{"formula": "trigonal Co2AlGe2", "sg": "P-3m1, trigonal", "case": "(0001) slab, t_film = 4.7 Å", "xc": "v2-sregTM", "electron work function [eV]": 4.99}
{"formula": "tetragonal IrCo5Ni", "sg": "I4mm, tetragonal", "case": "(100) slab, t_film = 5.1 Å", "xc": "GGA-PBEsol", "remark": "doubtful: the cells may differ in a second way, such as a distortion that only some of them made, so their differences needn't come from the stated change", "electron work function [eV]": 4.74}
{"formula": "TiRhPtZn", "sg": "I-4m2", "case": "(100) surface, 8.0 Å film", "xc": "HSE", "electron work function [eV]": 4.53}
{"formula": "hexagonal YAuSi", "sg": "P63mc, hexagonal", "case": "(11-20) slab, t_film = 10.6 Å", "xc": "r²SCAN+D3(BJ)-ATM+SOC", "electron work function [eV]": 4.10}
{"formula": "Ni4S", "case": "slab cut parallel to the (001) plane, film thickness ~10 Å", "xc": "rMS-RPBEl", "electron work function [eV]": 4.22}
{"formula": "orthorhombic La4GeP2", "sg": "Cmcm, orthorhombic", "case": "(110) slab, t_film = 8.1 Å", "xc": "r²SCAN+SOC", "electron work function [eV]": 2.32}
{"formula": "tetragonal La5GaSe4", "sg": "I4/m, tetragonal", "case": "(100) slab, t_film = 9.6 Å", "xc": "r²SCAN+D4", "electron work function [eV]": 2.50}
{"formula": "orthorhombic Ru2Ni3Al5", "sg": "Cmmm, orthorhombic", "case": "(100) slab, t_film = 4.1 Å", "xc": "GGA-PBEsol", "electron work function [eV]": 4.80}
{"formula": "PtFeO2", "case": "slab cut parallel to the (11-20) plane, thickness t ≈ 8 Å (ordered-cell indices), Cr substitution at the outermost Fe sites", "xc": "GGA-PBEsol", "electron work function [eV]": 4.26}
{"formula": "tetragonal Ti2Pd2GaSb", "sg": "I-42d, tetragonal", "case": "(110) slab, t_film = 6.4 Å", "xc": "GGA-PBEsol", "electron work function [eV]": 4.21}
{"formula": "La2AsSe", "sg": "I41/amd", "case": "(001) surface, 9.1 Å film", "xc": "HSE", "remark": "doubtful", "electron work function [eV]": 2.70}
{"formula": "tetragonal Sc3AuAl2", "sg": "P4/mmm, tetragonal", "case": "(110) slab, t_film = 12.0 Å", "xc": "GGA-PBEsol", "electron work function [eV]": 3.92}
{"formula": "RhCoCu2Al6", "sg": "P3m1", "case": "(11-20) surface, 4.1 Å film", "xc": "HSE03", "electron work function [eV]": 4.52}
{"formula": "monoclinic Sr2Ni2As2N", "sg": "C2/m, monoclinic", "case": "(010) slab, t_film = 5.9 Å", "xc": "GGA-PBEsol", "electron work function [eV]": 3.74}
{"formula": "CaLaS2", "case": "slab cut parallel to the (110) plane, approximately 12 Å thick, {100} in cubic notation, with strontium replacing the outermost calcium", "xc": "HSE", "electron work function [eV]": 1.60}
{"formula": "V11Ru", "sg": "Immm", "case": "(001) surface, 6.2 Å film", "xc": "r²SCAN+SOC", "electron work function [eV]": 4.88}